Calculated properties

Formula; System; Theory; Intrinsic atomic orbital charge on Mn [e]; Mean intrinsic atomic orbital charge per ammonia ligand [e]; Intrinsic atomic orbital charge on the water ligand [e]; Intrinsic atomic orbital charge on the most positive H [e]; Spin population on Mn
[Mn(NH3)5(H2O)]3+ cation in aqueous media; octahedral, S = 2; ωB97M-V/SMD//B3LYP-D4 with no outer waters; 1.66; 0.25; 0.08; 0.434; 4.01